DFT results

Compound	Symmetry	System	expt.	Theory	Remark	ΔHf [eV/atom]
Ba3Co2CuLa6	P-31m, no. 162	-	-	DFT-HSE06	-	0.1
Fe10PbSn	C2/m, no. 12	-	-	DFT-PBEsol	-	0.2
I6KRb2Tl3	C2/m, no. 12	-	-	DFT-r2SCAN	-	-1.4
Co3Ge2Ru5Si6	P4mm, no. 99	-	-	DFT-PBEsol	-	-0.5
Sb4Se3Te3	Immm	-	-	BLYP	doubtful: it includes the strain energy of another functional's geometry	0.1
As2CaCu4	P42/mnm, no. 136	-	-	MS0	doubtful: it includes the strain energy of another functional's geometry	-0.4
NbNi	P4/mmm, no. 123	-	NbNi (phase not stated): formation enthalpy -45.2 kJ/mol	DFT (LDA)	doubtful: it includes the strain energy of another functional's geometry	-0.2
WMoSi2	P4mm	-	-	DFT-r2SCAN	-	-0.3
MoS5Se3Ti2Zr	Cm, no. 8	-	-	vdW-DF-C09	doubtful: it includes the strain energy of another functional's geometry	-1.3
In4FeRu3Ga4	Imm2	-	-	DFT-PBEsol	-	0.0
Ag2AuCu5In6Sn2	Fmm2, no. 42	-	-	PET-MAD-S 1.6 (machine-learned potential)	-	0.0
InMg2SnSr	I4mm, no. 107	-	-	BEEF-vdW	doubtful: it includes the strain energy of another functional's geometry	-0.3
Ba2Sb2Sr	P-3m1, no. 164	-	-	DFT-PBEsol	-	-1.0
MgCuP	P4/nmm	-	-	PET-OMat-S (machine-learned potential)	-	-0.4
Hf3PtSe8	C2/m, no. 12	2D form, 1-layer	-	PET-OMAD-S+D3(BJ) (machine-learned potential)	-	-0.9
Al2AsInSb2	Imm2, no. 44	-	-	PBEsol+SOC	doubtful: it includes the strain energy of another functional's geometry	-0.2
GeNi3PdSi	P3m1, no. 156	-	-	DFT-HSE06	doubtful: it includes the strain energy of another functional's geometry	-0.5
sinoite (disilicon dinitride oxide)	-	-	formation enthalpy -887.5 kJ/mol (sinoite, 298.15 K)	DFT-HSE06	-	-1.8
Ge2PdY3Zn3	P-62m, no. 189	-	-	DFT-r2SCAN	-	-0.8
Cu4Ge2Si2Y3	Cm, no. 8	-	-	DFT-PBEsol	-	-0.7
BaCo2Rh2Sn4Sr	Imma, no. 74	-	-	PET-OMat-S (machine-learned potential)	-	-0.4
PtRh2Ru	I4/mmm, no. 139	-	-	DFT (LDA)	doubtful: it includes the strain energy of another functional's geometry	0.0
SrAuZn2Sn	I4mm	-	-	PET-OMat-S (machine-learned potential)	-	-0.4
CoSn4	Ccce, no. 68	-	-	PET-OMat-S (machine-learned potential)	-	-0.1
plutonium triiodide (PuI3)	Cmcm, no. 63	-	formation enthalpy -1.5008 eV/atom (298 K)	SevenNet-0 (machine-learned potential)	doubtful: it includes the strain energy of another functional's geometry	-1.3
O4Sn3Zn	Amm2, no. 38	2D form, 1-layer	-	BEEF-vdW	doubtful: it includes the strain energy of another functional's geometry	-1.2
Ag5Cu3Ti	Imm2, no. 44	-	-	r2SCAN-L	doubtful: it includes the strain energy of another functional's geometry	0.2
Al2As5Ga2In3P2	Cm, no. 8	-	-	r2SCAN+D3(BJ)-ATM	-	-0.5
Hf2CN	P4/nmm	-	-	PET-OMAD-S (machine-learned potential)	-	-1.5
AuLa3S6	P-1, no. 2	-	-	DFT-r2SCAN	-	-1.9
Cd3Hg3S2Se4	P1, no. 1	-	-	DFT-r2SCAN	-	-0.5
Cu2GeHgSSe3	Cm, no. 8	-	-	DFT-PBEsol	-	-0.3